Simulation summary

compound; space group; case; theory; magnetization M [μ_B/atom]
FeCo2NiB2; Fmm2; (110) surface, 3.6 Å film; BLYP; 0.83